Formula & System & Functional & Remark & Effective correlation energy U (charge +1) [eV] \\
\hline
O vacancy near the a-Al$_2$O$_3$/c-In$_2$O$_3$(001) (bixbyite) interface & 2.4 Å into the bixbyite In2O3 from interface 1, at a site bonded to 4 In & HSE06 & one site in one model; this method missed its lab check & -0.18 \\